Calculated properties

We ran HSEsol on Cu4Bi3SbS8 (Pm) (remark: doubtful: it includes the strain energy of another functional's geometry) and found that its CuBiS2–CuSbS2 mixing energy (Pnma endmembers as reference) is 1.622 meV/atom.